First-principles data

When rhombohedral bismuth selenochloride (BiSeCl) [No. 160] is calculated with r²SCAN+D3(BJ), the mean atomic volume is 30.0 Å³/atom.

When AlP [P42/mnm] is calculated with DFT-r2SCAN, the mean atomic volume is 21.5 Å³/atom.

When hexagonal AsCa$_2$Li$_2$P [No. 187] is calculated with DFT-r2SCAN, the electron band mass is 0.50 m0.

We ran SevenNet-0+D3(BJ) (machine-learned potential) on triclinic AsBi$_3$F$_4$O$_4$ [No. 1] and found that its minimum optical phonon frequency ω$_{min}$ at the Γ point (imaginary modes negative) is 53.51 cm⁻¹.

When monoclinic ordered Sn$_{0.2}$Ge$_{0.4}$Si$_{0.4}$ [No. 8] is calculated with DFT-r2SCAN (remark: doubtful: the gap is so narrow that the bands may be inverted), the hole effective mass (harmonic mean over directions) is 0.119 m0.

When orthorhombic AgW$_5$ [No. 65] (biaxial ε$_∥$ = +1%, (001) plane) is calculated with MACE-MPA-0 (machine-learned potential) (remark: without LO-TO splitting), the highest phonon wavenumber at q = 0 (without LO–TO splitting) is 161 cm⁻¹.

We ran DFT-r2SCAN on YNi3Cu2 [P6/mmm] (+1.5% biaxial strain in the (0001) plane) and found that its density of electronic states g(E) within roughly 0.2 eV on either side of the Fermi level is 0.678 states/eV per atom, its energy difference ΔE with respect to the unstrained lattice is 5.004 meV per atom and its average in-plane stress (tensile positive) is 3.808 GPa.

When hexagonal CHfSbTa [No. 186] is calculated with DFT-r2SCAN, the formation energy per atom is -0.64 eV atom⁻¹.

We ran DFT-r2SCAN on tetragonal Cu$_3$Rh$_2$ [No. 139] and found that its mean atomic volume is 12.6 Å³/atom.

When tetragonal gallium vanadate (GaVO$_4$) [No. 82] (at 4 gigapascals) is calculated with DFT-PBEsol (remark: doubtful: it relaxed to a cell whose proportions differ from the given one's by over 8%), the mean atomic volume is 13.8 Å³/atom.

We ran DFT-r2SCAN on orthorhombic As$_2$Ge$_2$O [No. 36] and found that its mean atomic volume is 21.7 Å³/atom.

When monoclinic CaCd$_2$Cs$_2$Te$_4$ [No. 12] is calculated with DFT-HSE06, the calculated E$_g$ is 2.36 eV.

When tetragonal Au$_2$CdSiTe$_4$ [No. 121] is calculated with DFT-HSE06, the calculated E$_g$ is 0.38 eV.

When orthorhombic Hf$_2$MoSi$_2$Zr [No. 42] is calculated with optB86b-vdW, the density of electronic states g(E) within roughly 0.2 eV on either side of the Fermi level is 0.665 states/eV per atom.

We ran SCAN on RhZn2Ga [P4/mmm] (remark: doubtful: it includes the strain energy of another functional's geometry) and found that its formation energy per atom is -0.33 eV atom⁻¹.

We ran rVV10 on triclinic Br$_3$INb$_2$O$_2$ [No. 1] and found that its formation energy per atom is -1.79 eV atom⁻¹.